crystal	symmetry	theory	remark	volume [Å³ per atom]
MgPd2Ag	C2/m, monoclinic	PET-OMAD-S (machine-learned potential)	-	15.4
Ti4ZrV3Ge4	I-42m, tetragonal	GGA-PBEsol	-	15.5
Al3AsSb2	P3m1, trigonal	r2SCAN meta-GGA	-	27.3
NbIrTiAl	F-43m	r2SCAN meta-GGA	not the ground state	15.8
Cd3HgTe4	R3m	r2SCAN meta-GGA	-	35.3
Sr2Ca2Mg2As3P	Cm, monoclinic	GGA-PBEsol	-	25.4
SiGeO4	Cm, monoclinic	HISS	-	16.9
NaYIn2Cl6	R3, rhombohedral	r2SCAN+SOC	-	29.6
HfAlSe	P4/nmm, tetragonal	SCAN	-	19.0
Cd2PbHgSTe3	Pm, monoclinic	r2SCAN meta-GGA	-	35.5
Cu2GeS3 (copper germanium sulfide)	Imm2, orthorhombic	DFT-LDA	-	17.4
Y2O2BrI	P4mm, tetragonal	rVV10	-	22.4